Q: What does transition-state theory on rev-vdW-DF2//r2SCAN+rVV10 give for the reaction Hf(OiPr)4 → C12H27HfO4* + H* (by C-H scission; Hf(OiPr)4 = tetraisopropoxohafnium) at a full inhibitor layer of (dimethylamino)trimethylsilane (bound by SiMe3(NMe2) → SiC5H14N* + ½ H2; 1.9 per nm²), less one molecule per cell, on clean (0001) surface of ruthenium (1.57 nm² cell, gas at 10 Pa) (remark: not checked against measurements; with estimated vibrations)?
A: The Arrhenius activation energy for reaction from the adsorbed state (250 °C) is 0.82 eV, the log10 of the surface reaction rate constant relative to the adsorbed state, k in s⁻¹, T = 250 °C is 5.2, the log10 of the reverse rate constant in s⁻¹ at 250 °C is 5.8 and the log10 of the reactive sticking probability at 250 °C is -0.4.

Q: What does DFT (r2SCAN) give for interstitial molecular N₂ in low-density amorphous InGaZnO₄ (ρ = 5.53 g/cm³) (charge 0, as an N2 molecule, with N bonded to no metal, and N bonded to no metal) (remark: a learned potential made the glass)?
A: The N–N bond distance is 1.093 Å, the harmonic frequency of the defect's highest localized mode with the host clamped is 2410 cm⁻¹ and the mean QTAIM charge of those N atoms is -0.02 e.

Task: estimate the r2SCAN+rVV10 result for AlMe3 adsorbed on α-cristobalite SiO2(101) with 2.4 OSiMe3 and 2.4 OH per nm² (coverage 0.61 per nm², intact) (remark: distant slab atoms move, so it may depend on the cell's size; one of several forms of this termination).
Answer: adsorbate net charge from Bader analysis 0.05 e and E_vac(after adsorption) − E_vac(before adsorption) 0.38 eV

Q: What does RPBE//r2SCAN+rVV10 give for the reaction C(CH3)3* → H* + CH2C(CH3)2(g) (β-hydride elimination; the group's β H atom goes to a surface Si atom that is two bonds from its site) at the two atoms of one dimer (Si-C(CH3)3 and Si-H) on Si(001) 2×1 surface without co-adsorbates (2.36 nm² cell) (remark: not checked against measurements; a state with two lone dangling bonds may have a lower, spin-polarized form)?
A: The reaction energy ΔE_r to the isolated products is 0.99 eV, the surface reaction energy excluding product desorption is 0.78 eV and the desorption energy of the gaseous product is 0.21 eV.